Q: What does GLLB-SC give for AsCdK (No. 129)?
A: The computed band gap in GLLB-SC is 1.22 eV.

Q: What does r²SCAN give for TaW₂ (No. 69)?
A: The volume is 16.5 Å³ per atom.